| Compound | Symmetry | Functional | Calculated energy band gap [eV] |
|---|---|---|---|
| TlTe (thallium telluride) | I4/mcm | r2SCAN | 0.0 |